Calculated properties

- Fe5Sn (space group P-3m1): AM05 density of states N(E) averaged over approximately E_F ± 0.4 eV 0.785 states/eV per atom, near-E_F spin polarization -22.49 %, maximum site-projected spin moment 2.445 Bohr magnetons
- GdCuO2, (11-20) film, about 7 Å thick (on the ordered crystal's own axes), with Ga for the outermost Gd: r2SCAN net magnetic moment μ 0.88 μ_B/atom
- wolframite-type ScTaO4 (space group P2/c), Br_O center (next to 2 Sc and 1 Ta), substitution level 1/16: PBEsol total magnetic moment per cell 1 Bohr magnetons
- ordered LiGaSTe0.5Se0.5 (space group P1): HSE06 enthalpy of mixing ΔH_mix from the Cc end members LiGaSTe and LiGaSSe 5.223 meV per atom
- Gd2S3-type Y2O3 (space group Pnma): PBEsol compression modulus 158 GPa [observed: Y2O3 (Ia-3): bulk modulus = 145 GPa]
- MgRhPdZn (space group F-43m), Cd_Mg center, substitution level 1/8: rev-vdW-DF2 density of states N(E) averaged over approximately E_F ± 0.4 eV 0.307 states/eV per atom
- BaSr2CrF8 (space group P-1): PBEsol net magnetic moment μ 0.33 μ_B/atom
- RaBe2P2 (space group I4/mmm): PBEsol (remark: doubtful: the gap is so narrow that the bands may be inverted) harmonic mean of the directional hole effective masses 0.183 m₀
- BaAg3Sb2 (space group P-1), neutral Va_Ag center (next to 7 Ag and 3 Sb), 24 atoms per supercell, pure elements as reference: HSE06 (remark: doubtful: it includes the strain energy of another functional's geometry) defect formation energy 0.30 eV
- CsPd2F5 (space group C2/c): r2SCAN+D3(BJ)-ATM density of states N(E) averaged over approximately E_F ± 0.4 eV 0.492 states/eV per atom
- ScRuPtSn (space group I-4m2), (100) face, 10.7 Å thick: PBEsol work function 4.02 eV
- Co3GaN (space group R-3m), O_N center, substitution level 1/7: PBEsol density of states N(E) averaged over approximately E_F ± 0.4 eV 0.796 states/eV per atom, near-E_F spin polarization -33.09 %, total magnetic moment per cell 17.01 Bohr magnetons, maximum site-projected spin moment 0.849 Bohr magnetons
- LaCrF6 (space group Fm-3m), (001) surface, 8.4 Å film: PBEsol+U net magnetic moment μ 0.38 μ_B/atom
- HfTi2NbN4 (space group Cmmm), B_N center (next to 2 Hf, 2 Nb and 2 Ti), substitution level 1/16: r2SCAN unit-cell edge length a 6.217 Å, lattice parameter b 8.728 Å, c-axis length 3.105 Å, ⟨d⟩ from the doped site to its 6 NNs 2.174 Å, relative change in mean atomic volume 1.094 %
- Ba2PtAl (space group R3m): PBEsol density of states N(E) averaged over approximately E_F ± 0.2 eV 1.057 states/eV per atom
- RbCu2I3 (space group Pnma), Cs_Rb center, substitution level 1/8: r2SCAN unit-cell edge length a 14.20 Å, lattice parameter b 5.241 Å, c-axis length 11.24 Å, ⟨d⟩ from the doped site to its 10 NNs 3.994 Å, relative change in mean atomic volume 0.821 %
- ordered AgSn0.5Si0.5Te2 (space group Fmm2), Au_Sn center, substitution level 1/4: HSE06 (remark: doubtful: it includes the strain energy of another functional's geometry) energy of substitution 0.42 eV
- Hf3ZrCo2 (space group Pmc21), (110) surface, 11.4 Å film: PBEsol surface energy 2.22 J/m²
- Au2InSn3 (space group P-6m2), Zn_Sn center (site 4 of 4), substitution level 1/18: r2SCAN+D3(BJ)-ATM (remark: doubtful) energy of substitution 0.32 eV
- AsP (space group P3m1), 2D form, 4-layer stack: r2SCAN+D3(BJ) cleavage energy E_cl 0.36 J/m²
- BaNiSnGe2 (space group I4mm): HSE06 (remark: doubtful: it includes the strain energy of another functional's geometry) formation energy per atom -0.43 eV/atom
- CdAs2 (space group I4_122), Mg_Cd center, substitution level 1/8: HSE12s calculated maximum bandgap in the neighbourhood of the Fermi energy 1.056 eV, calculated E_LUMO − E_HOMO 1.056 eV [observed: undoped CdAs2 (I4122): band gap = 1.0 eV (approximate value, crystalline)]
- Nb2VSe4 (space group C2/m), (010) surface, 6.9 Å film: LDA (remark: not the ground state; doubtful: it includes the strain energy of another functional's geometry) surface energy 1.21 J/m²
- VTaGe (space group P-62m): PBEsol+DMFT maximum dynamically screened moment of a d shell in the paramagnetic state 0.659 Bohr magnetons, highest instantaneous on-site magnetic moment of the d electrons 1.958 Bohr magnetons, QP mass enhancement 1.506